DFT results

When the gas-phase ligand exchange SiH2I2 + SiH2Cl2 → SiH2ClI + SiH2ClI is calculated with ωB97X-D3(BJ), the Si-I distance (reacting bond in the first reactant) is 2.41 Å, the Si-I Mayer bond order (reacting bond in the first reactant) is 1.18, the Hirshfeld charge on the Si in the first reactant is 0.24 e, the Si-Cl distance (reacting bond in the second reactant) is 2.04 Å, the Si-Cl Mayer bond order (reacting bond in the second reactant) is 1.18 and the Hirshfeld charge on the Si in the second reactant is 0.35 e.
When the reactant-complex minimum on the gas-phase potential energy surface for HfI₄ + SiH(NH₂)₃ → HfHI₃ + SiI(NH₂)₃ (singlet; second reactant: a molecular model of a hydride on nitride; surface modeled: silicon nitride) is calculated with ωB97X-D3(BJ), the Si-I distance (bond that the reaction forms) is 3.58 Å and the Si-I Mayer bond order (bond that the reaction forms) is 0.03.
When the transition state of the gas-phase insertion SiH2I2 + SiCl2 → SiH2ISiCl2I (singlet path) is calculated with ωB97X-D3(BJ), the Si-I distance (breaking bond) is 2.57 Å, the Si-I Mayer bond order (breaking bond) is 0.82, the Si-Si distance (forming bond) is 2.58 Å, the Si-Si Mayer bond order (forming bond) is 0.54, the Si-I distance (forming bond) is 2.73 Å and the Si-I Mayer bond order (forming bond) is 0.61.
When the pre-reactive complex for gas-phase ligand exchange between MoI₄ and SiH₂Cl₂ to form MoClI₃ and SiH₂ClI (2S+1 = 3) is calculated with ωB97X-D3(BJ), the Si-I distance (bond that the reaction forms) is 3.93 Å and the Si-I Mayer bond order (bond that the reaction forms) is 0.00.
We ran ωB97X-D3(BJ) on the ligand redistribution SiH₂I₂(g) + BH₃(g) → SiH₃I(g) + BH₂I(g) and found that its Si-I distance (reacting bond in the first reactant) is 2.41 Å, its Si-I Mayer bond order (reacting bond in the first reactant) is 1.18, its Hirshfeld charge on the Si in the first reactant is 0.24 e, its B-H distance (reacting bond in the second reactant) is 1.20 Å, its B-H Mayer bond order (reacting bond in the second reactant) is 0.98 and its Hirshfeld charge on the B in the second reactant is 0.18 e.
When the gas-phase conversion of SiH₂I₂ to SiH₂INHNH₂ via protonolysis by N₂H₄ with release of HI is calculated with ωB97X-D3(BJ), the Si-I distance (reacting bond in the first reactant) is 2.41 Å, the Si-I Mayer bond order (reacting bond in the first reactant) is 1.18, the Hirshfeld charge on the Si in the first reactant is 0.24 e, the H-N distance (reacting bond in the second reactant) is 1.02 Å and the H-N Mayer bond order (reacting bond in the second reactant) is 0.99.